GaSb in F$\bar{4}$3m, #216, uniaxial tension along [111] superimposed on a constant hydrostatic pressure of 4 GPa, other stress components relaxed, stress and strain relative to the hydrostatic state by DFT-r2SCAN → lateral strain normal to both the tensile axis and [1$\bar{1}$0] at 1% elongation -0.2 %, lateral strain normal to both the tensile axis and [1$\bar{1}$0] at 2.5% elongation -0.6 %, lateral strain normal to both the tensile axis and [1$\bar{1}$0] at 5% elongation -1.0 %, lateral strain normal to both the tensile axis and [1$\bar{1}$0] at 7.5% elongation -1.4 %, lateral strain normal to both the tensile axis and [1$\bar{1}$0] at 10% elongation -1.8 %, lateral strain normal to both the tensile axis and [1$\bar{1}$0] at 12.5% elongation -2.1 %
Ga$_{2}$O$_{3}$ in C2/m, #12, monoclinic β-Ga₂O₃ type, a > c > b, β = 104°, under uniaxial compressive stress along [001] by DFT-r2SCAN → ε$_{trans}$ along [010] at ε$_{axial}$ = −0.8% 0.0 %, ε$_{trans}$ along [010] at ε$_{axial}$ = −2% -0.1 %, ε$_{trans}$ along [010] at ε$_{axial}$ = −4% -0.1 %, ε$_{trans}$ along [010] at ε$_{axial}$ = −6% -0.2 %, ε$_{trans}$ along [010] at ε$_{axial}$ = −8% -0.2 %, ε$_{trans}$ along [010] at ε$_{axial}$ = −10% -0.3 %
ScN in Fm-3m, in tension along [110], other stresses relaxed by DFT-r2SCAN → lateral strain ε$_{lat}$ parallel to [001] at 1% axial extension -0.2 %, lateral strain ε$_{lat}$ parallel to [001] at 2.5% axial extension -0.6 %, lateral strain ε$_{lat}$ parallel to [001] at 5% axial extension -1.2 %
AlAs in F-43m, in compression along [110], other stresses relaxed by DFT-r2SCAN → transverse strain ε$_{⊥}$ orthogonal to [001] and the load under an applied compressive strain of 12% 0.3 %
NbN in Fm-3m, in compression along [100], other stresses relaxed by DFT-r2SCAN (remark: in r2SCAN the structure is unstable, or nearly so, even before it's strained) → ε$_{trans}$ along [010] at ε$_{axial}$ = −23% 11.4 %, ε$_{trans}$ along [010] at ε$_{axial}$ = −23.5% 12.2 %, ε$_{trans}$ along [010] at ε$_{axial}$ = −24% 13.5 %, ε$_{trans}$ along [010] at ε$_{axial}$ = −24.9% 15.6 %, ε$_{trans}$ along [010] at ε$_{axial}$ = −26% 18.0 %, ε$_{trans}$ along [010] at ε$_{axial}$ = −26.5% 20.1 %
Fe in Im-3m, in tension along [110], other stresses relaxed by DFT-PBEsol → lateral strain normal to both the tensile axis and [001] at 1% elongation -0.1 %, lateral strain normal to both the tensile axis and [001] at 2.5% elongation -0.2 %, lateral strain normal to both the tensile axis and [001] at 5% elongation -0.4 %, lateral strain normal to both the tensile axis and [001] at 7.5% elongation -0.5 %, lateral strain normal to both the tensile axis and [001] at 10% elongation -0.5 %, lateral strain normal to both the tensile axis and [001] at 12.5% elongation -0.4 %
Mo in Im-3m, ordered alloy with La on 1 of 16 Mo sites, neutral Mo15La cell of symmetry Pm-3m, in tension along [100], other stresses relaxed by DFT-r2SCAN → lateral strain normal to both the tensile axis and [010] at 1% elongation -0.2 %, lateral strain normal to both the tensile axis and [010] at 2.5% elongation -0.6 %, lateral strain normal to both the tensile axis and [010] at 5% elongation -1.1 %, lateral strain normal to both the tensile axis and [010] at 7.5% elongation -1.7 %, lateral strain normal to both the tensile axis and [010] at 8.8% elongation -2.0 %, lateral strain normal to both the tensile axis and [010] at 10% elongation -2.3 %
Ge$_{3}$N$_{4}$ in P6$_{3}$/m, #176, β-Si$_{3}$N$_{4}$ prototype, stretched along [10$\bar{1}$0] with all other strains free to relax by DFT-r2SCAN → lateral strain normal to both the tensile axis and [0001] at 15% elongation -6.7 %, lateral strain normal to both the tensile axis and [0001] at 17.5% elongation -7.7 %, lateral strain normal to both the tensile axis and [0001] at 20% elongation -8.7 %, lateral strain normal to both the tensile axis and [0001] at 22.5% elongation -9.4 %
Ge in Fd$\bar{3}$m, #227, ordered In-for-Ge substitution (1 per 16 Ge sites), electrically neutral F$\bar{4}$3m cell of Ge$_{15}$In, tensile test along [111], fully relaxed apart from the imposed strain by DFT-r2SCAN → lateral strain normal to both the tensile axis and [1$\bar{1}$0] at 15% elongation -2.0 %, lateral strain normal to both the tensile axis and [1$\bar{1}$0] at 17.5% elongation -2.2 %, lateral strain normal to both the tensile axis and [1$\bar{1}$0] at 20% elongation -2.6 %
TiN in Fm$\bar{3}$m, #225, ordered S-for-N substitution (1 per 8 N sites), neutral Ti8N7S cell of symmetry Fm-3m, in tension along [100], other stresses relaxed by DFT-r2SCAN → lateral strain normal to both the tensile axis and [010] at 15% elongation -2.2 %, lateral strain normal to both the tensile axis and [010] at 17.5% elongation -2.5 %, lateral strain normal to both the tensile axis and [010] at 20% elongation -2.8 %
Ru in Fm$\bar{3}$m, #225, uniaxial tension along [100] superimposed on a constant hydrostatic pressure of 4 GPa, other stress components relaxed, stress and strain relative to the hydrostatic state by DFT-r2SCAN → lateral strain ε$_{lat}$ parallel to [010] at 1% axial extension -0.3 %, lateral strain ε$_{lat}$ parallel to [010] at 2.5% axial extension -0.8 %, lateral strain ε$_{lat}$ parallel to [010] at 5% axial extension -1.5 %
RuSi in Pm$\bar{3}$m, #221, under uniaxial compression along [111], all other stress components relaxed by DFT-r2SCAN (remark: past the first instability in r2SCAN) → ε$_{trans}$ along [1$\bar{1}$0] at ε$_{axial}$ = −12% 4.4 %, ε$_{trans}$ along [1$\bar{1}$0] at ε$_{axial}$ = −14% 5.1 %, ε$_{trans}$ along [1$\bar{1}$0] at ε$_{axial}$ = −16% 5.8 %, ε$_{trans}$ along [1$\bar{1}$0] at ε$_{axial}$ = −18% 6.5 %, ε$_{trans}$ along [1$\bar{1}$0] at ε$_{axial}$ = −20% 7.3 %, ε$_{trans}$ along [1$\bar{1}$0] at ε$_{axial}$ = −22% 8.1 %
NiAl$_{3}$ in Pnma, #62, Fe3C-type structure (c < a < b), uniaxial tension along [010] by DFT-r2SCAN (remark: past the first instability in r2SCAN) → lateral strain ε$_{lat}$ parallel to [100] at 12.5% axial extension -7.6 %, lateral strain ε$_{lat}$ parallel to [100] at 13.5% axial extension -8.6 %, lateral strain ε$_{lat}$ parallel to [100] at 15% axial extension -10.5 %, lateral strain ε$_{lat}$ parallel to [100] at 17.5% axial extension -15.0 %
HfN in Fm$\bar{3}$m, #225, under uniaxial tension along [110], all other stress components relaxed by DFT-r2SCAN → lateral strain ε$_{lat}$ parallel to [001] at 15% axial extension -2.3 %, lateral strain ε$_{lat}$ parallel to [001] at 17.5% axial extension -2.8 %
Co in P6$_{3}$/mmc, #194, under uniaxial tension along [10$\bar{1}$1], all other stress components relaxed by DFT-PBEsol → lateral strain ε$_{lat}$ parallel to [$\bar{1}$2$\bar{1}$0] at 8.8% axial extension 3.2 %, lateral strain ε$_{lat}$ parallel to [$\bar{1}$2$\bar{1}$0] at 10% axial extension 3.2 %
PtAl$_{2}$ in Fm$\bar{3}$m, #225, cubic fluorite, constant equitriaxial tension of 2 GPa plus stretching along [100], other σ components relaxed, Δσ and Δε taken from the equitriaxial state by DFT-r2SCAN (remark: past the first instability in r2SCAN) → lateral strain normal to both the tensile axis and [010] at 10% elongation -3.6 %, lateral strain normal to both the tensile axis and [010] at 12.5% elongation -4.5 %, lateral strain normal to both the tensile axis and [010] at 15% elongation -5.4 %, lateral strain normal to both the tensile axis and [010] at 17.5% elongation -6.2 %, lateral strain normal to both the tensile axis and [010] at 20% elongation -6.9 %, lateral strain normal to both the tensile axis and [010] at 22.5% elongation -7.5 %